Computed values

Within DFT (r2SCAN), fluorine at the coincidence-lattice interface of iridium (111) with the oxygen-terminated (0001) face of α-quartz SiO2 (most stable site, solute coverage 1 atom per 0.83 nm², 13:4 coincidence cell, 13.9° rotation, SiO2 strained -0.4% and -0.4%) (remark: an idealized interface, with no sites tried inside the SiO2; the partner has distorted; a lower, rearranged form isn't counted) is found to have a shortest F-Ir distance from the solute of 1.92 Å, a shortest F-O distance from the solute of 2.49 Å, a Bader charge of the F solute of -0.60 e and a Voronoi volume of the F solute of 14.4 Å³.